Simulation summary

* (11-20) ordered Cd0.25Hg0.5Zn0.25S surface (space group No. 156), 8.1-Å-thick slab: r2SCAN+rVV10 valence band maximum below the vacuum level 6.07 eV
* (1 1 0) LaCN2F surface (space group No. 11), 9.4-Å-thick slab: HSE06 valence band maximum below the vacuum level 6.03 eV
* kermesite (Sb2OS2) (space group P-1), sheet, 2 layers: rev-vdW-DF2 valence band maximum below the vacuum level 5.43 eV
* (11-20) ordered Mg0.5Cd0.5Se0.75Te0.25 surface (space group No. 160), 6.5-Å-thick slab: r2SCAN+D3(BJ)-ATM valence band maximum below the vacuum level 5.82 eV